Computed values

Calculations on NiAg2SiSe4 (P1) with r²SCAN+rVV10 yield a largest atom-resolved magnetic moment of 1.31 Bohr magnetons, a saturation magnetic polarisation Js of 0.00 T and a ferromagnetic stabilization energy relative to the lowest competing magnetic order of -12 meV per magnetic atom.
With r2SCAN meta-GGA, we obtain for the (021) surface of V3C (Cmcm) a work function Φ of 4.34 eV.
Calculations on AlOs4Nb2Sc (113) (P4/mmm) with r2SCAN meta-GGA yield an E_surf of 3.07 J/m².
Calculations on PaAlBr8 (P1) with r2SCAN meta-GGA yield a formation energy from the elements of -1.47 eV atom⁻¹.
Calculations on a dilute P dopant in GaPt3Si4 (P63/mmc) with r2SCAN meta-GGA yield an enthalpy of solution of P of 0.52 eV, a solution energy of P at the solubility limit of 1.19 eV, a change in crystal volume on incorporating a single phosphorus impurity of 1.7 Å3 and a solution enthalpy difference (at saturation minus from the element) of 0.67 eV.
With the study of adsorption in HSE06 (starting from r²SCAN's structures), we obtain for CrAlZnS4 (110) (P4122) a ΔE_ads(CO) at the HSE06 level of -0.70 eV.
Calculations on Se2S6 (Fddd) with HSE06 hybrid DFT yield a computed min. direct gap of 2.87 eV.
Calculations on InBrCl2 (Fddd) with r²SCAN+rVV10 yield a formation energy from the elements of -1.30 eV atom⁻¹.
Calculations on Ta2InC (R-3m) with r2SCAN meta-GGA yield an average volume per atom of 16.0 Å³/atom.
Calculations on the (0001) surface of CoTe (P-3m1) with r2SCAN meta-GGA yield a work function Φ of 4.51 eV.
Calculations on ZnGeO3 (C2/c) (carriers: electrons) with HSE06 with spin-orbit coupling where it matters, over all directions yield a me* of 0.29 mₑ.
With r2SCAN meta-GGA, we obtain for BiKO3 (Pn-3) a total magnetic moment per atom of 0.00 μB per atom.
Calculations on Ag5Cu3Pt8 (01-12) (R-3m) with r²SCAN+rVV10 yield an E_surf of 1.71 J/m².
Calculations on GaAsO3 (P6322) with r2SCAN meta-GGA yield a total magnetic moment per atom of 0.00 μB per atom.
With r2SCAN meta-GGA, we obtain for Cu2Ca3 (R-3) an average volume per atom of 27.0 Å³/atom.
Calculations on P on S's site in Zn3BeS4 (Pmn21) with the study of a defect (r²SCAN+rVV10, against HSE06's band edges, with one trapped carrier's self-interaction removed) yield a defect formation energy for a midgap Fermi level, minimized over the allowed atomic chemical potentials of 0.49 eV.
Calculations on CrCa2N3 (P-1) with r2SCAN meta-GGA yield a total magnetic moment per atom of 0.00 μB per atom.
Calculations on Ge3Si (P3m1) with HSE06 hybrid DFT yield a computed min. direct gap of 0.65 eV and a computed Eg (with SOC) of 0.55 eV.
With DFT (PBEsol), we obtain for Au4CuTa5 (Cmmm) a formation energy from the elements of -0.05 eV atom⁻¹.
With HSE06 hybrid DFT, we obtain for Ta2FeCoSiSb (Pmn21) a computed band gap of 1.71 eV.
With evGW0, we obtain for VAsO4 (P213) a computed band gap of 5.57 eV.
With r²SCAN+rVV10, we obtain for W4LiSi9P15 (P-3m1) a total magnetic moment per atom of 0.00 μB per atom.
With r2SCAN meta-GGA, we obtain for In3Ir (P42/mnm) a density ρ of 9.91 g/cc, a decomposition energy ΔEd (compound minus competing phases) of -21 meV/atom, an atomization energy per atom of 3.85 eV atom⁻¹ and a DOS at EF of 0.19 per eV per atom.
Calculations on HfY2N3 (Immm) with r2SCAN meta-GGA yield an elastic shear modulus of 152 GPa and a Young's modulus of 364 GPa.
Calculations on Ir2La4O9 (10-12) (P321) with r2SCAN meta-GGA (remark: may be polar) yield an E_surf of 1.13 J/m².
With r2SCAN meta-GGA, we obtain for Nb4CsO10 (Cm) an elongation ratio of the Wulff shape of 1.17, a flatness of the equilibrium crystal habit of 4.48, a percentage area of the main crystallographic form in the equilibrium habit of 68 %, an area-averaged γ of the equilibrium crystal shape (ECS) of 0.26 J/m², an energy of formation for a particle 5 nanometres in size of -2.730 eV atom⁻¹ and a Wulff crystal sphericity of 0.63.
Calculations on AlFeCs2O4 (F-43m) with r²SCAN+U yield an average volume per atom of 18.2 Å³/atom.
With r2SCAN meta-GGA, we obtain for the (10-1) surface of Pt9Al (P-1) an E_surf of 1.71 J/m².
With r²SCAN+U, we obtain for O_i in Fe4Sr6O13 (Cmmm) an Eb of one added O atom of 0.68 eV, a ΔV_rel(O_i) of -4.8 Å3, a change in total cell magnetisation on addition of one oxygen atom of 0.00 Bohr magnetons and a magnitude of the volume change on inserting one O atom of 4.8 Å3.
Calculations on IrGe4As3 (P1) with r²SCAN+rVV10 yield a formation energy from the elements of -0.20 eV atom⁻¹.
Calculations on H_i in CdNaKTe2 (Pnma) with r²SCAN+rVV10 yield an Eb of one added H atom of -1.80 eV, a ΔV_rel(H_i) of 2.8 Å3 and a change in total cell magnetisation on addition of one hydrogen atom of 1 Bohr magnetons.
With HSE06 hybrid DFT, we obtain for H3OHgF3 (R-3) a computed min. direct gap of 4.52 eV and a computed Eg (with SOC) of 4.18 eV.